Computed values

* orthorhombic ordered Sc0.5Al0.5N [No. 74]: DFT (LDA) atomic volume 9.6 Å3/atom